{"compound": "Mg₂Hg₃Se₄Te", "space_group": "Imm2, #44", "method": "MACE-MPA-0 (machine-learned potential)", "shear modulus (Hill average) [GPa]": 14.21, "Young's modulus (Hill average) [GPa]": 37.94, "Poisson's ratio (Hill average)": 0.335, "longitudinal speed of sound in a polycrystal [km/s]": 3.115, "transverse speed of sound in a polycrystal [km/s]": 1.553, "elastic Debye temperature [K]": 165.5}
{"compound": "Fe-Pt-Al compound Fe₃Pt₄Al", "space_group": "Pmmm, #47", "method": "PBEsol", "shear modulus (Hill average) [GPa]": 97.63, "Young's modulus (Hill average) [GPa]": 255.6, "Poisson's ratio (Hill average)": 0.309, "longitudinal speed of sound in a polycrystal [km/s]": 4.877, "transverse speed of sound in a polycrystal [km/s]": 2.563, "elastic Debye temperature [K]": 357.4}
{"compound": "Ir-Ni-Ag-Pt compound IrNiAg₃Pt₂", "space_group": "Cm, #8", "method": "SevenNet-l3i5 (machine-learned potential)", "shear modulus (Hill average) [GPa]": 37.85, "Young's modulus (Hill average) [GPa]": 104.5, "Poisson's ratio (Hill average)": 0.381, "longitudinal speed of sound in a polycrystal [km/s]": 3.698, "transverse speed of sound in a polycrystal [km/s]": 1.622, "elastic Debye temperature [K]": 216.8}
{"compound": "strontium magnesium zinc germanide Sr₄MgZn₃Ge₄", "space_group": "C2/c, #15", "method": "PET-OMat-S (machine-learned potential)", "shear modulus (Hill average) [GPa]": 27.78, "Young's modulus (Hill average) [GPa]": 66.91, "highest zone-centre vibration of the computed cell [cm⁻¹]": 297.7, "energy relative to the Imm2 order [meV/atom]": -1.281, "Poisson's ratio (Hill average)": 0.204, "longitudinal speed of sound in a polycrystal [km/s]": 4.019}
{"compound": "Mg₃SnGe₅P₆", "space_group": "Cm, #8", "method": "PET-OMat-S (machine-learned potential)", "shear modulus (Hill average) [GPa]": 29.13, "Young's modulus (Hill average) [GPa]": 72.39, "Poisson's ratio (Hill average)": 0.243, "longitudinal speed of sound in a polycrystal [km/s]": 4.556, "transverse speed of sound in a polycrystal [km/s]": 2.656, "elastic Debye temperature [K]": 323.9}
{"compound": "Pb₆Si₃C", "space_group": "R3m, #160", "method": "PET-MAD-S 1.6 (machine-learned potential)", "shear modulus (Hill average) [GPa]": 15.72, "Young's modulus (Hill average) [GPa]": 42.29, "elastic constant C11 [GPa]": 67.34, "elastic constant C12 [GPa]": 32.08, "elastic constant C13 [GPa]": 37.62, "elastic constant C33 [GPa]": 60.02}
{"compound": "barium hafnium selenide BaHfSe₃", "space_group": "Amm2, #38", "method": "PET-MAD-S 1.6 (machine-learned potential)", "remark": "doubtful: the cell is unstable against strain in DFT", "shear modulus (Hill average) [GPa]": 33.42, "Young's modulus (Hill average) [GPa]": 85.57, "Poisson's ratio (Hill average)": 0.280, "longitudinal speed of sound in a polycrystal [km/s]": 4.107, "transverse speed of sound in a polycrystal [km/s]": 2.271, "elastic Debye temperature [K]": 247.1}
{"compound": "ScBiO4", "space_group": "Cmmm", "method": "MACE-MPA-0 (machine-learned potential)", "shear modulus (Hill average) [GPa]": 67.46, "Young's modulus (Hill average) [GPa]": 174.6, "Poisson's ratio (Hill average)": 0.294, "longitudinal speed of sound in a polycrystal [km/s]": 5.949, "transverse speed of sound in a polycrystal [km/s]": 3.213, "elastic Debye temperature [K]": 448.8}
{"compound": "LaSeBr", "space_group": "Pnma", "method": "MACE-MPA-0 (machine-learned potential)", "shear modulus (Hill average) [GPa]": 12.86, "Young's modulus (Hill average) [GPa]": 34.78, "Poisson's ratio (Hill average)": 0.352, "longitudinal speed of sound in a polycrystal [km/s]": 3.086, "transverse speed of sound in a polycrystal [km/s]": 1.475, "elastic Debye temperature [K]": 162.9}
{"compound": "Ga₂AlAs₂P", "space_group": "Imm2, #44", "method": "PET-MAD-S 1.6 (machine-learned potential)", "shear modulus (Hill average) [GPa]": 42.78, "Young's modulus (Hill average) [GPa]": 106.6, "Poisson's ratio (Hill average)": 0.246, "Vickers hardness (empirical estimate) [GPa]": 6.459, "longitudinal speed of sound in a polycrystal [km/s]": 5.394, "transverse speed of sound in a polycrystal [km/s]": 3.129}
{"compound": "MgIn2Se2Te2", "space_group": "C2", "method": "r2SCAN", "shear modulus (Hill average) [GPa]": 14.59, "Young's modulus (Hill average) [GPa]": 37.24, "Poisson's ratio (Hill average)": 0.276, "longitudinal speed of sound in a polycrystal [km/s]": 3.117, "transverse speed of sound in a polycrystal [km/s]": 1.733}
{"compound": "MgZn3S2Se2", "space_group": "R3m", "method": "SevenNet-l3i5 (machine-learned potential)", "shear modulus (Hill average) [GPa]": 21.29, "Young's modulus (Hill average) [GPa]": 57.12, "elastic constant C11 [GPa]": 95.39, "elastic constant C12 [GPa]": 45.58, "elastic constant C13 [GPa]": 38.69, "elastic constant C33 [GPa]": 103.3}
{"compound": "V-Ni compound V₂Ni₇", "space_group": "C2/m, #12", "method": "SevenNet-l3i5 (machine-learned potential)", "shear modulus (Hill average) [GPa]": 46.73, "Young's modulus (Hill average) [GPa]": 130.4, "Poisson's ratio (Hill average)": 0.395, "longitudinal speed of sound in a polycrystal [km/s]": 5.635, "transverse speed of sound in a polycrystal [km/s]": 2.350, "elastic Debye temperature [K]": 354.0}
{"compound": "Ru-Fe-Cu compound RuFeCu₄", "space_group": "Pmmm, #47", "method": "SevenNet-0 (machine-learned potential)", "shear modulus (Hill average) [GPa]": 23.73, "Young's modulus (Hill average) [GPa]": 67.46, "Poisson's ratio (Hill average)": 0.421, "longitudinal speed of sound in a polycrystal [km/s]": 4.356, "transverse speed of sound in a polycrystal [km/s]": 1.606, "elastic Debye temperature [K]": 234.7}
{"compound": "rubidium copper selenide RbCuSe", "space_group": "P6₃/mmc, #194", "method": "SevenNet-l3i5 (machine-learned potential)", "shear modulus (Hill average) [GPa]": 18.48, "Young's modulus (Hill average) [GPa]": 47.02, "elastic constant C11 [GPa]": 85.72, "elastic constant C12 [GPa]": 36.02, "elastic constant C13 [GPa]": 11.92, "elastic constant C33 [GPa]": 44.60}
{"compound": "Mn-Fe-Ni compound MnFe₅Ni₆", "space_group": "Cmmm, #65", "method": "SevenNet-0 (machine-learned potential)", "shear modulus (Hill average) [GPa]": 49.20, "Young's modulus (Hill average) [GPa]": 130.0, "Poisson's ratio (Hill average)": 0.321, "longitudinal speed of sound in a polycrystal [km/s]": 4.709, "transverse speed of sound in a polycrystal [km/s]": 2.417, "elastic Debye temperature [K]": 359.4}